First-principles data

LAK on r2SCAN geometries run on low-density non-crystalline InGaZnO4 (mass density 4.75 g/cm³), O atom (bonded to 2 In and 1 Zn; 3.62 Å from the defect) at interstitial H (charge -1; as a hydroxyl; nearest metals Zn at 2.3 Å, In at 2.6 Å, In at 2.7 Å, In at 2.8 Å and Ga at 2.9 Å) (remark: such values missed their lab check; a learned potential made the glass; metals trap two of the electrons, and in HSE06 such forms are almost never as stable as charge +1; includes a lasting rearrangement of the glass) finished: ¹⁷O quadrupole coupling C_Q (eQV_zz/h) = 4.08 MHz